DFT results

PBEsol on rescaled r2SCAN geometries run on one additional Ar atom incorporated in an amorphous Ta₃₆Si₁₄N₅₀ matrix, in one cell, at the most stable site, with nearby atoms N 2.59, N 2.64, N 2.68, N 2.70, Ta 2.85, Si 2.87, N 2.88, N 2.90, Ta 2.93, N 2.95, Si 2.97, Ta 3.12, Ta 3.16, Ta 3.41 Å away, without zero-point energy (remark: not checked against measurements; the glass itself settled at a site, which makes this unsure; a learned potential made the glass) finished: E_sol per atom at the most stable site, Ar gas reference = 2.70 eV
DFT-r2SCAN run on one additional F atom incorporated in an amorphous Ru₃₇Ta₃₇N₂₆ matrix, in one cell, at the most stable site, with nearby atoms Ta 2.11, Ta 2.20, Ta 2.23, N 2.31, Ta 2.69 Å away, without zero-point energy (remark: not checked against measurements; a learned potential made the glass) finished: lowest site solution energy per atom referenced to gaseous F₂ = -2.73 eV
PBEsol on rescaled r2SCAN geometries run on an extra Cl atom in amorphous Ta75Si25, in one cell, at the most stable site, with nearby atoms Ta 2.39, Ta 2.44, Ta 2.51, Ta 2.51, Ta 2.60, Ta 2.80 Å away, without zero-point energy (remark: not checked against measurements; a most stable site has a host atom moved to another place, and a lower one may have been missed; a learned potential made the glass) finished: lowest site solution energy per atom referenced to gaseous Cl₂ = 0.84 eV
PBEsol on rescaled r2SCAN geometries run on one additional O atom incorporated in an amorphous Ta₃₉Al₁₄N₄₇ matrix, in one cell, at the most stable site, with nearby atoms Al 1.82, Ta 2.08, Ta 2.15, Ta 2.17 Å away, without zero-point energy (remark: not checked against measurements; the glass itself settled at a site, which makes this unsure; a most stable site has a host atom moved to another place, and a lower one may have been missed; a learned potential made the glass) finished: solution energy E_sol at the lowest-energy site (per atom, referenced to triplet O₂ gas) = -4.53 eV